First-principles data

crystal & symmetry & system & method & remark & result \\
\hline
La$_{7}$Bi$_{3}$N$_{2}$(010) & Cmmm & 12.7 Å slab & hybrid DFT (HSE06) & - & D(E) averaged from about 0.2 eV below to about 0.2 eV above E$_{F}$ 0.630 states/eV per atom \\
CaMgAu$_{2}$(110) & P4/mmm & 12.1 Å slab & rVV10 & doubtful & D(E) averaged from about 0.2 eV below to about 0.2 eV above E$_{F}$ 0.516 states/eV per atom \\
MgLa$_{3}$Y$_{2}$ & P4/mmm & - & DFT (r2SCAN) & - & D(E) averaged from about 0.2 eV below to about 0.2 eV above E$_{F}$ 1.327 states/eV per atom \\
ZrMoS2Te2 & Cm & sheet, 1 layer & r²SCAN+rVV10 & - & D(E) averaged from about 0.2 eV below to about 0.2 eV above E$_{F}$ 0.740 states/eV per atom \\
ZrIr2 & I41/amd & (001) surface, 12.3 Å film & DFT (PBEsol) & - & D(E) averaged from about 0.2 eV below to about 0.2 eV above E$_{F}$ 0.779 states/eV per atom \\
Ti6RhCu & I4/mmm & (100) surface, 10.6 Å film & BEEF-vdW & - & D(E) averaged from about 0.2 eV below to about 0.2 eV above E$_{F}$ 1.302 states/eV per atom \\
MgRuCoSi(110) & F$\bar{4}$3m & 6.2 Å slab & HISS & - & D(E) averaged from about 0.2 eV below to about 0.2 eV above E$_{F}$ 0.310 states/eV per atom \\
SrLa$_{4}$Te$_{5}$ & I4/mmm & - & DFT (r2SCAN) & - & D(E) averaged from about 0.2 eV below to about 0.2 eV above E$_{F}$ 0.612 states/eV per atom \\
Mg3RhCu2In3 & - & (10-10) film, about 13 Å thick (on the ordered crystal's own axes), with Cd for the outermost In & DFT (r2SCAN) & - & D(E) averaged from about 0.2 eV below to about 0.2 eV above E$_{F}$ 0.412 states/eV per atom \\
TiMo4 & R-3m & (10-11) surface, 11.0 Å film & r²SCAN+rVV10 & - & D(E) averaged from about 0.2 eV below to about 0.2 eV above E$_{F}$ 0.765 states/eV per atom \\
NpAsTe & P4/nmm & - & hybrid DFT (HSE06) & - & D(E) averaged from about 0.2 eV below to about 0.2 eV above E$_{F}$ 0.568 states/eV per atom; near-E$_{F}$ spin polarization 75.37 %; largest on-site spin moment 3.299 μB \\
Pt$_{4}$AgCu$_{5}$ & - & thin (101)-oriented layer, approximately 8 Å in thickness, {501}-oriented in the parent tetragonal frame, ruthenium in place of the outermost copper & DFT (r2SCAN) & - & D(E) averaged from about 0.2 eV below to about 0.2 eV above E$_{F}$ 0.755 states/eV per atom; near-E$_{F}$ spin polarization -8.39 %; largest on-site spin moment 1.605 μB \\
SrInP & Pnma & (100) surface, 7.4 Å film & DFT (r2SCAN) & - & D(E) averaged from about 0.2 eV below to about 0.2 eV above E$_{F}$ 0.363 states/eV per atom \\
Ti$_{6}$Bi$_{2}$P & P$\bar{6}$2m & - & hybrid DFT (HSE06) & - & D(E) averaged from about 0.2 eV below to about 0.2 eV above E$_{F}$ 0.550 states/eV per atom \\
HfRuNiSi$_{2}$ & I$\bar{4}$m2 & - & r²SCAN+rVV10 & - & D(E) averaged from about 0.2 eV below to about 0.2 eV above E$_{F}$ 0.420 states/eV per atom \\
MnCo$_{2}$(001) & Cmcm & 3.9 Å slab & hybrid DFT (HSE06) & - & D(E) averaged from about 0.2 eV below to about 0.2 eV above E$_{F}$ 0.261 states/eV per atom; near-E$_{F}$ spin polarization -17.70 %; largest on-site spin moment 3.740 μB \\
TaSiP(100) & P4/nmm & 5.1 Å slab & HISS & - & D(E) averaged from about 0.2 eV below to about 0.2 eV above E$_{F}$ 0.584 states/eV per atom \\
Fe$_{2}$Pd$_{3}$Au(110) & P4/mmm & 5.8 Å slab & DFT (r2SCAN) & doubtful & D(E) averaged from about 0.2 eV below to about 0.2 eV above E$_{F}$ 0.616 states/eV per atom; near-E$_{F}$ spin polarization -48.42 % \\
ordered Ta$_{0.5}$Nb$_{0.5}$W$_{0.5}$Mo$_{0.5}$ & - & thin (110)-oriented layer, around 9 angstroms thick, outermost molybdenum swapped out for copper & hybrid DFT (HSE06) & - & D(E) averaged from about 0.2 eV below to about 0.2 eV above E$_{F}$ 0.587 states/eV per atom \\
Fe$_{2}$Co(11$\bar{2}$0) & P$\bar{3}$m1 & 7.9 Å slab & r²SCAN+rVV10 & - & D(E) averaged from about 0.2 eV below to about 0.2 eV above E$_{F}$ 0.536 states/eV per atom; near-E$_{F}$ spin polarization -51.58 %; largest on-site spin moment 3.053 μB \\
ScAu$_{3}$(001) & Pmmn & 10.0 Å slab & TM & - & D(E) averaged from about 0.2 eV below to about 0.2 eV above E$_{F}$ 0.467 states/eV per atom \\
Ni$_{4}$Au$_{3}$(100) & I4/mmm & 5.5 Å slab & hybrid DFT (HSE06) & doubtful: the cells may be in different spin or electronic states, so their differences needn't come from the stated change & D(E) averaged from about 0.2 eV below to about 0.2 eV above E$_{F}$ 0.262 states/eV per atom; near-E$_{F}$ spin polarization -3.47 %; largest on-site spin moment 1.188 μB \\
CoAuCu$_{4}$Sn$_{6}$(10$\bar{1}$0) & P$\bar{3}$m1 & 7.1 Å slab & DFT (PBEsol) & - & D(E) averaged from about 0.2 eV below to about 0.2 eV above E$_{F}$ 0.648 states/eV per atom \\
CaYPt$_{4}$In$_{2}$ & P$\bar{6}$m2 & - & DFT (r2SCAN) & - & D(E) averaged from about 0.2 eV below to about 0.2 eV above E$_{F}$ 0.401 states/eV per atom \\